Calculated properties

crystal; system; theory; remark; result
amorphous InGaZnO4 (cooled at 3 K/ps); O atom (bonded to 3 In and 1 Zn at 2.13 to 2.20 Å), defect-free, quenched sample 5; r2SCAN with semicore states; "such values missed their lab check; a learned potential made the glass"; ¹⁷O quadrupolar coupling constant C_Q -2.77 MHz
amorphous indium gallium zinc oxide with an atomic ratio of In:Ga:Zn = 2:1:1; "O atom (neighbours Ga at 1.89 Å (which has 4 O), In at 2.07 Å (4 O), In at 2.30 Å (6 O); 2.07 Å from the defect) at an O vacancy (charge +2; the missing O was bonded to 4 In; nearest metals In at 2.1 Å, In at 2.2 Å, In at 2.6 Å, In at 2.9 Å and In at 3.5 Å)"; HSE06 on r2SCAN geometries; "such values missed their lab check; a learned potential made the glass"; "¹⁷O quadrupolar coupling constant C_Q 6.75 MHz; electric field gradient asymmetry parameter 0.43"
amorphous In-Ga oxide (In:Ga = 1:1); O atom (bonded to 2 In and 2 Ga at 1.87 to 2.48 Å), defect-free, quenched sample 1; LAK on r2SCAN geometries; "such values missed their lab check; a learned potential made the glass"; ¹⁷O quadrupolar coupling constant C_Q -3.13 MHz
amorphous indium gallium zinc oxide with an atomic ratio of In:Ga:Zn = 1:1:2; "O atom (bonded to 2 In and 2 Zn; 3.46 Å from the defect) at interstitial H (charge +1; as a hydroxyl; nearest metals Zn at 2.2 Å, Zn at 2.5 Å, Zn at 2.5 Å, In at 2.7 Å and Zn at 3.1 Å)"; LAK on r2SCAN geometries; "such values missed their lab check; a learned potential made the glass"; ¹⁷O quadrupolar coupling constant C_Q 2.36 MHz